compound  space group  theory  volume per atom [Å^3/atom]
Sc₅Te₄  I4/m  r²SCAN  27
ordered GaSb₀.₅P₀.₅  I4̄2d  r²SCAN+rVV10  24